Simulation summary

Crystal, Space group, Functional, Remark, Highest Γ-point phonon frequency [cm-1]
tetragonal Na2CuAsS4, #121, DFT-PBEsol, without LO-TO splitting, 373